Computed values

We ran r²SCAN+rVV10 on Na$_{2}$MgIn$_{2}$S$_{5}$ in R3m and found that its mass of sulfur liberated in step 1 relative to initial sample mass is 16.7 %.

When ordered ThSe$_{0.5}$S$_{1.5}$ in P2$_{1}$/m is calculated with rev-vdW-DF2, the mass of sulfur liberated in step 1 relative to initial sample mass is 1.5 %.

We ran DFT (r2SCAN) on LiSc$_{5}$S$_{8}$ in P-1 and found that its mass of sulfur liberated in step 1 relative to initial sample mass is 4.6 %.